Simulation summary

FeSiB (No. 63), (151)-oriented surface
functional: r²SCAN
electron work function: 4.72 eV

ZnCu₂SiSe₂S₂ (No. 5)
functional: Boltzmann equation in the hybrid HSE06
off-diagonal fraction κOD/κL at 300 K from phonon Boltzmann transport at the HSE06 level: 2.00 %
HSE06 Boltzmann-transport lattice thermal conductivity anisotropy (highest/lowest direction) at 300 K: 1.08
κL along the lowest-κ direction at 300 K (HSE06, BTE): 4.73 W/m-K
mean frequency-normalised phonon linewidth at 300 K from HSE06 Boltzmann transport: 2.64 %
directionally averaged HSE06 κL at 300 K: 4.9 W/m-K

In₃ScS₆ (No. 146)
functional: r²SCAN
computed band gap Eg: 1.89 eV

GaMg₂CuSe₄ (No. 121)
functional: r2SCAN+rVV10
magnetic moment per atom: 0.00 μB/atom

GaCa₃As₃ (No. 62)
functional: Boltzmann equation in r2SCAN
ratio of coherence conductivity κc to total lattice thermal conductivity κL at 300 K (BTE with the r2SCAN functional): 12.35 %
lattice thermal conductivity anisotropy ratio κ_max/κ_min at 300 K (BTE, r2SCAN): 2.38
lattice contribution to the thermal conductivity along the least conducting axis at 300 K, calculated by solving the BTE with the r²SCAN functional: 1.29 W/m-K
mean phonon Γ/ω (r2SCAN, 300 K): 1.5 %
average lattice thermal conductivity at 300 K from the Boltzmann transport equation with r2SCAN: 1.95 W/m-K

RhBa₃O₅ (No. 71)
functional: r²SCAN
remark: the magnetic order is undecided
largest atom-resolved magnetic moment: 0.51 μB
saturation magnetization: 0.08 T
magnitude of the spin polarization at the Fermi level: 100 %
energy of the lowest non-ferromagnetic order relative to the ferromagnetic state: 0.0 meV per magnetic atom

Ti₄MgO₈ (No. 216)
functional: PBEsol
mean atomic volume: 11.4 A^3/atom

LiSrAg2 (P63/mmc)
functional: r²SCAN
majority-minus-minority spin polarisation of the current: 0.00 %
lowest intraband plasma frequency over all polarization directions: 4.80 eV
highest Drude plasma frequency along any direction: 4.83 eV
product of bulk resistivity and electron mean free path: 16.9 10⁻¹⁶ Ω m²
resistivity–mean free path product along the most favorable axis: 16.8 10⁻¹⁶ Ω m²
worst-axis ρλ product: 16.9 10⁻¹⁶ Ω m²

B20 ruthenium monosilicide
functional: r2SCAN0
heat of formation: -0.96 eV atom⁻¹
measured: RuSi (phase not stated): formation enthalpy -84.5 kJ/mol (298 K)

Nd₅NaSe₈ (No. 82)
functional: r2SCAN with independent particles and HSE06's gap, where absorption reaches 1 per μm
threshold energy hν for an absorption coefficient of 1 per micron: 2.57 eV

Ba(O₂)₂ (barium superoxide) (No. 15), (110)-oriented surface
functional: r2SCAN+rVV10
specific surface energy: 0.39 J/m2

Mo₂WO₆ (No. 136)
functional: r2SCAN+U, with PBEsol+U's ε∞
static dielectric constant ε0: 18.0

Ba2LaRuO6 (C2/m)
functional: PBEsol, on the structure from r2SCAN, of the electrons alone, at long wavelengths
PBEsol refractive index: 2.752
PBEsol birefringence: 0.188

Al₂PdLi (No. 225)
functional: r²SCAN
calculated density: 4.99 g/cc
energy relative to competing phases: -24 meV per atom
atomisation energy per atom: 3.87 eV atom⁻¹
total density of states (TDOS) at EF: 0.22 per eV per atom

InGaO2 (R-3m), (0001) surface
functional: r²SCAN
electron work function: 4.01 eV

PtSiSb (Pbca)
functional: r2SCAN+rVV10
calculated density: 9.88 g/cc
energy relative to competing phases: -24 meV per atom
atomisation energy per atom: 5.10 eV atom⁻¹